{"formula": "a-InGaZnO₄ at a low density of 5.24 g/cm³", "case": "O atom (bonded to 1 In, 1 Ga and 2 Zn at 1.85 to 2.51 Å), defect-free, melt-quenched sample 6", "xc": "HSE06 on r2SCAN geometries", "remark": "such values missed their lab check; a learned potential made the glass", "NQCC C_Q for ¹⁷O [MHz]": 1.58}